| formula | case | functional | remark | result |
|---|---|---|---|---|
| pristine GaN(10-10) | ordered monolayer of the sulfonic acid C12H26O3S (R-SO3H → RSO3* + H*, R = dodecyl, H* on a surface anion) | optB88-vdW on rev-vdW-DF2 geometries | this kind of calculation missed its lab check | SAM packing density with the lowest energy per adsorbate (2.43 vs 3.04 vs 4.06) 3.04 molecules/nm² |
| bare Ni(111) surface | ordered monolayer of the phosphonic acid C10H6F17O3P (R-PO(OH)2 → RPO3H* + ½ H2, R = 1H,1H,2H,2H-perfluorodecyl) | BEEF-vdW on rev-vdW-DF2 geometries | this kind of calculation missed its lab check | SAM packing density with the lowest energy per adsorbate (2.4 vs 2.75 vs 3.21) 3.21 molecules/nm² |